compound & system & functional & remark & result \\
\hline
the aqueous equilibrium [Si(C2HO4)(OH)3(H2O)] + C2H2O4 ⇌ [Si(C2O4)2(H2O)2] + 2 H2O & ligand, in any protonation state: oxalate & PBE0-D3(BJ)/SMD//B3LYP-D4 with no outer waters & not checked against measurements, and ωB97M-V/SMD's mean absolute error on binding constants is 8.1 log units & logarithm of the equilibrium constant (log_10 K) at 25 °C 0.5 \\
aqueous equilibrium [NbO(OH)4(H2O)]⁻ + C4H6O6 ⇌ [NbO(C4H4O6)(OH)2]⁻ + 3 H2O & ligand, in any protonation state: L-tartrate & PBE0-D3(BJ)/SMD//B3LYP-D4 with 12 explicit outer waters & not checked against measurements, and ωB97M-V/SMD's mean absolute error on binding constants is 1.8 log units & logarithm of the equilibrium constant (log_10 K) at 25 °C 10.5 \\
[SiO2(OH)2]²⁻(aq) + H4SiO4(aq) ⇌ [SiO(H2SiO4)(OH)2]²⁻(aq) + H2O & ligand, in any protonation state: silicate & ωB97M-V/SMD//B3LYP-D4 with 12 explicit outer waters & not checked against measurements, and ωB97M-V/SMD's mean absolute error on binding constants is 1.8 log units & logarithm of the equilibrium constant (log_10 K) at 25 °C 2.6; standard Gibbs free energy change for the reaction at 25 °C -14.9 kJ mol⁻¹ \\
[WO(O2)(OH)2(H2O)2](aq) + H2O2 ⇌ [WO(O2)2(H2O)2](aq) + 2 H2O & ligand, in any protonation state: peroxide & PBE0-D3(BJ)/SMD//B3LYP-D4 with no outer waters & not checked against measurements, and ωB97M-V/SMD's mean absolute error on binding constants is 8.1 log units & logarithm of the equilibrium constant (log_10 K) at 25 °C 3.0 \\
aqueous equilibrium [ReO3(OH)(H2O)] + Cl⁻ + H⁺ ⇌ [ReO3Cl(H2O)2] & - & LC-ωPBE-D3(BJ)/SMD//B3LYP-D4 with no outer waters and a literature proton hydration energy & not checked against measurements, and ωB97M-V/SMD's mean absolute error on binding constants is 8.1 log units & logarithm of the equilibrium constant (log_10 K) at 25 °C 2.0 \\
[SiO2(OH)2]²⁻(aq) + C2H4O2(aq) ⇌ [SiO2(C2H3O2)(OH)]²⁻(aq) + H2O & ligand, in any protonation state: acetate & LC-ωPBE-D3(BJ)/SMD//B3LYP-D4 with no outer waters & not checked against measurements, and ωB97M-V/SMD's mean absolute error on binding constants is 8.1 log units & logarithm of the equilibrium constant (log_10 K) at 25 °C 0.2 \\
the aqueous equilibrium [WO2(OH)2(H2O)2] + C2H5NO2 ⇌ [WO2(C2H4NO2)(OH)(H2O)] + 2 H2O & ligand, in any protonation state: acetohydroxamate & ωB97M-V/SMD//B3LYP-D4 with no outer waters & not checked against measurements, and ωB97M-V/SMD's mean absolute error on binding constants is 8.1 log units & logarithm of the equilibrium constant (log_10 K) at 25 °C 7.7; standard Gibbs free energy change for the reaction at 25 °C -43.7 kJ mol⁻¹ \\
the aqueous equilibrium [Sb(OH)4]⁻ + Cl⁻ + H⁺ ⇌ [SbCl(OH)3]⁻ + H2O & - & PBE0-D3(BJ)/SMD//B3LYP-D4 with 12 explicit outer waters & not checked against measurements, and ωB97M-V/SMD's mean absolute error on binding constants is 1.8 log units & logarithm of the equilibrium constant (log_10 K) at 25 °C 9.3 \\
the aqueous equilibrium [Ge(HO2)(OH)5]²⁻ + H2O2 ⇌ [Ge(HO2)2(OH)4]²⁻ + H2O & ligand, in any protonation state: peroxide & PBE0-D3(BJ)/SMD//B3LYP-D4 with 12 explicit outer waters & not checked against measurements, and ωB97M-V/SMD's mean absolute error on binding constants is 1.8 log units & logarithm of the equilibrium constant (log_10 K) at 25 °C 2.6 \\
the aqueous equilibrium [VO(OH)3] + C3H4O4 ⇌ [VO(C3H2O4)(OH)(H2O)2] & ligand, in any protonation state: malonate & ωB97M-V/SMD//B3LYP-D4 with no outer waters & not checked against measurements, and ωB97M-V/SMD's mean absolute error on binding constants is 8.1 log units & logarithm of the equilibrium constant (log_10 K) at 25 °C -4.7; standard Gibbs free energy change for the reaction at 25 °C 27.0 kJ mol⁻¹ \\
aqueous equilibrium [AsO2(OH)2]⁻ + C2H5NO2 + H2O ⇌ [As(C2H4NO2)(OH)5]⁻ & ligand, in any protonation state: glycinate & LC-ωPBE-D3(BJ)/SMD//B3LYP-D4 with no outer waters & not checked against measurements, and ωB97M-V/SMD's mean absolute error on binding constants is 8.1 log units & logarithm of the equilibrium constant (log_10 K) at 25 °C -9.3 \\
aqueous speciation reaction [Ta(C6H4O2)(OH)3(H2O)] + C6H6O2 = [Ta(C6H4O2)2(OH)(H2O)2] + H2O & ligand, in any protonation state: catecholate & ωB97M-V/SMD//B3LYP-D4 with 12 explicit outer waters & not checked against measurements, and ωB97M-V/SMD's mean absolute error on binding constants is 1.8 log units & logarithm of the equilibrium constant (log_10 K) at 25 °C 3.1; standard Gibbs free energy change for the reaction at 25 °C -17.7 kJ mol⁻¹ \\